SevenNet-0 (machine-learned potential) predicts that orthorhombic GaNi<sub>2</sub>AgF<sub>8</sub> (space group #65) (remark: without LO-TO splitting) has a highest phonon wavenumber at q = 0 (without LO–TO splitting) of 497 cm^-1.
PBEsol gives monoclinic AlBa<sub>2</sub>SiP (space group #11) (remark: without LO-TO splitting) a highest phonon wavenumber at q = 0 (without LO–TO splitting) of 450 cm^-1.
PBEsol predicts that monoclinic MnInF<sub>3</sub> (space group #12) (remark: not the ground state; doubtful: it relaxed to a cell whose proportions differ from the given one's by over 8%; without LO-TO splitting) has a highest phonon wavenumber at q = 0 (without LO–TO splitting) of 365 cm^-1.
PBEsol gives Pd8InSn2 (space group Immm) (remark: without LO-TO splitting) a highest phonon wavenumber at q = 0 (without LO–TO splitting) of 208 cm^-1.
r²SCAN predicts that monoclinic Bi<sub>3</sub>ScSe<sub>6</sub> (space group #11) (remark: without LO-TO splitting) has a highest phonon wavenumber at q = 0 (without LO–TO splitting) of 214 cm^-1.
SevenNet-l3i5+D3(BJ) (machine-learned potential) gives rhombohedral SnMgSi<sub>2</sub>O<sub>6</sub> (space group #146) (remark: without LO-TO splitting) a highest phonon wavenumber at q = 0 (without LO–TO splitting) of 775 cm^-1.
PET-OMat-S (machine-learned potential) predicts that trigonal GaCu<sub>2</sub>Ni<sub>3</sub> (space group #164) (remark: without LO-TO splitting) has a highest phonon wavenumber at q = 0 (without LO–TO splitting) of 257 cm^-1.
PET-OMat-S (machine-learned potential) gives MnNiSe3 (space group R-3) (remark: without LO-TO splitting) a highest phonon wavenumber at q = 0 (without LO–TO splitting) of 232 cm^-1.
PET-OMat-S (machine-learned potential) predicts that orthorhombic Ni<sub>3</sub>Co<sub>4</sub>Ru (space group #25) (remark: without LO-TO splitting) has a highest phonon wavenumber at q = 0 (without LO–TO splitting) of 264 cm^-1.
rVV10 gives NbPdTe2 (space group P21/c) (remark: without LO-TO splitting) a highest phonon wavenumber at q = 0 (without LO–TO splitting) of 219 cm^-1.
MACE-MPA-0+D3(BJ) (machine-learned potential) predicts that Hf2Pt2AlSb (space group I-42d) (remark: without LO-TO splitting) has a highest phonon wavenumber at q = 0 (without LO–TO splitting) of 289 cm^-1.
PBEsol predicts that monoclinic CuLa<sub>6</sub>Se<sub>5</sub> (space group #12) (remark: without LO-TO splitting) has a highest phonon wavenumber at q = 0 (without LO–TO splitting) of 182 cm^-1.
PBEsol predicts that trigonal SnCsSbBr<sub>6</sub> (space group #149) (remark: without LO-TO splitting) has a highest phonon wavenumber at q = 0 (without LO–TO splitting) of 172 cm^-1.
PBEsol predicts that trigonal Sn<sub>2</sub>PdPt<sub>3</sub>La<sub>2</sub> (space group #156) (remark: without LO-TO splitting) has a highest phonon wavenumber at q = 0 (without LO–TO splitting) of 169 cm^-1.
PET-OMAD-S (machine-learned potential) predicts that tetragonal Pd<sub>4</sub>Pt<sub>5</sub>Ru (space group #123) (remark: without LO-TO splitting) has a highest phonon wavenumber at q = 0 (without LO–TO splitting) of 225 cm^-1.
PET-OMAD-S (machine-learned potential) gives tetragonal BiScSe (space group #129) (remark: without LO-TO splitting) a highest phonon wavenumber at q = 0 (without LO–TO splitting) of 233 cm^-1.